Mg3Zn3S5Se (space group P3m1, #156), neutral zinc vacancy (V(Zn)) (site 2 of 3), calculated in a cell of 48 atoms
functional: GGA-PBEsol
remark: doubtful: the moment doesn't fit the electron count, so bands are partly filled on this k-mesh
total magnetic moment per cell: 1.593 Bohr magnetons
largest single-site spin moment (m_max): 0.270 Bohr magnetons

pyrochlore In2Ge2O7, bismuth-on-germanium substitution (Bi(Ge)), 1 of 8 replaced
functional: r²SCAN+D3(BJ)
remark: doubtful: the moment doesn't fit the electron count, so bands are partly filled on this k-mesh
total magnetic moment per cell: 0.889 Bohr magnetons
largest single-site spin moment (m_max): 0.164 Bohr magnetons

alpha-MoTe2, iron-on-molybdenum substitution (Fe(Mo)), 1 of 8 replaced
functional: r²SCAN+rVV10
total magnetic moment per cell: 2 Bohr magnetons
largest single-site spin moment (m_max): 2.742 Bohr magnetons

HgS (space group P6_3mc, #186), arsenic-on-sulfur substitution (As(S)) (site 1 of 3), 1 of 18 replaced
functional: r²SCAN+rVV10
remark: doubtful: the moment doesn't fit the electron count, so bands are partly filled on this k-mesh
total magnetic moment per cell: 0.555 Bohr magnetons
largest single-site spin moment (m_max): 0.081 Bohr magnetons

Co3Zn2O8 (space group P63mc), neutral Co vacancy, 26-atom cell
functional: r²SCANh
total magnetic moment per cell: 9 Bohr magnetons
largest single-site spin moment (m_max): 0.943 Bohr magnetons

ordered In0.5Al0.5Se (space group Cm, #8), zinc-on-aluminum substitution (Zn(Al)) (site 3 of 3), doped with 11.1% zinc
functional: PBE+D3(BJ)
remark: doubtful
total magnetic moment per cell: 0.341 Bohr magnetons
largest single-site spin moment (m_max): 0.026 Bohr magnetons

MgZn2O3 (space group Imm2, #44), manganese-on-zinc substitution (Mn(Zn)), doped with 10% manganese
functional: SCAN
total magnetic moment per cell: 5 Bohr magnetons
largest single-site spin moment (m_max): 4.414 Bohr magnetons

Fe2Ni (space group Immm, #71), neutral iron-on-nickel antisite (Fe(Ni)), calculated in a cell of 27 atoms
functional: GGA-PBEsol
remark: doubtful
total magnetic moment per cell: 52.89 Bohr magnetons

YScInN3 (space group Imm2, #44), germanium-on-indium substitution (Ge(In)), 1 of 5 replaced
functional: GGA-PBE
remark: doubtful
total magnetic moment per cell: 0.498 Bohr magnetons
largest single-site spin moment (m_max): 0.066 Bohr magnetons

ordered InSe0.5S0.5 (space group P6_3mc, #186), cadmium-on-indium substitution (Cd(In)) (next to 1 In and 3 Se), 1 of 16 replaced
functional: BLYP+D3
remark: doubtful
total magnetic moment per cell: 0.000 Bohr magnetons
largest single-site spin moment (m_max): 0.000 Bohr magnetons

GaAl5As6 (space group P3m1), Si substituting for As (site 4 of 6), 4.17% Si
functional: LDA
remark: doubtful
total magnetic moment per cell: 0.004 Bohr magnetons
largest single-site spin moment (m_max): 0.000 Bohr magnetons

InGaAl4N6 (space group Cm, #8), neutral aluminum vacancy (V(Al)) (site 3 of 4), calculated in a cell of 24 atoms
functional: r²SCAN
total magnetic moment per cell: 3 Bohr magnetons
largest single-site spin moment (m_max): 0.564 Bohr magnetons

NaCrSe2 (space group R-3m, #166), platinum-on-chromium substitution (Pt(Cr)), doped with 25% platinum
functional: LAK
remark: doubtful: the moment doesn't fit the electron count, so bands are partly filled on this k-mesh
total magnetic moment per cell: 8.123 Bohr magnetons
largest single-site spin moment (m_max): 3.087 Bohr magnetons

ordered Sn0.75Ge0.25O2 (space group Immm, #71), neutral tin vacancy (V(Sn)) (site 2 of 2), calculated in a cell of 24 atoms
functional: LAK
total magnetic moment per cell: 4 Bohr magnetons
largest single-site spin moment (m_max): 0.722 Bohr magnetons

Al7P6As (space group Cm, #8), neutral aluminum vacancy (V(Al)) (site 3 of 7), calculated in a cell of 42 atoms
functional: GGA-PBEsol
remark: doubtful: the moment doesn't fit the electron count, so bands are partly filled on this k-mesh
total magnetic moment per cell: 0.500 Bohr magnetons
largest single-site spin moment (m_max): 0.071 Bohr magnetons

Ba2CoO4 (space group Pnma, #62), platinum-on-cobalt substitution (Pt(Co)), 1 of 4 replaced
functional: r²SCAN
remark: not the ground state; doubtful: the moment doesn't fit the electron count, so bands are partly filled on this k-mesh
total magnetic moment per cell: 15.5 Bohr magnetons
largest single-site spin moment (m_max): 2.907 Bohr magnetons

ordered Ga0.5Al0.5P (space group R3m, #160), germanium-on-phosphorus substitution (Ge(P)) (next to 1 Al and 3 Ga), biaxially strained by +4.5% in the (0001) plane ({111} in cubic notation), substituted fraction 1/14
functional: LDA
remark: doubtful
total magnetic moment per cell: 0.000 Bohr magnetons
largest single-site spin moment (m_max): 0.000 Bohr magnetons

GeLuScTiO6 (space group R3, #146), hafnium-on-lutetium substitution (Hf(Lu)), 1 of 4 replaced
functional: r²SCAN
total magnetic moment per cell: 1 Bohr magnetons
largest single-site spin moment (m_max): 0.232 Bohr magnetons

WCrGe2Si2 (space group Amm2, #38), nickel-on-silicon substitution (Ni(Si)) (next to 3 Cr, 5 Ge and 2 W), 1 of 12 replaced
functional: r²SCAN+rVV10
remark: doubtful
total magnetic moment per cell: 4.067 Bohr magnetons

ScBi2FeO6 (space group R3), neutral Fe-on-Bi antisite (site 1 of 2), 30-atom cell
functional: GGA-PBE
total magnetic moment per cell: 20 Bohr magnetons
largest single-site spin moment (m_max): 3.976 Bohr magnetons

SrSc2ZrO6 (space group Pmc21), neutral Sc vacancy, 40-atom cell
functional: r²SCAN+rVV10
total magnetic moment per cell: 3 Bohr magnetons
largest single-site spin moment (m_max): 0.675 Bohr magnetons

BiBr3 (space group C2/m), Pb substituting for Bi, 1 in 8
functional: r²SCAN+D3(BJ)
total magnetic moment per cell: 0.999 Bohr magnetons
largest single-site spin moment (m_max): 0.170 Bohr magnetons

In2Ga3PAs4 (space group Cm), neutral Ga vacancy (site 1 of 3), 30-atom cell
functional: GGA-PBEsol
remark: doubtful: the moment doesn't fit the electron count, so bands are partly filled on this k-mesh
total magnetic moment per cell: 0.671 Bohr magnetons
largest single-site spin moment (m_max): 0.076 Bohr magnetons

ordered SnS1.25Se0.75 (space group P3m1, #156), tantalum-on-tin substitution (Ta(Sn)) (site 2 of 4), doped with 25% tantalum
functional: GGA-PBE
remark: doubtful
total magnetic moment per cell: 0.469 Bohr magnetons
largest single-site spin moment (m_max): 0.286 Bohr magnetons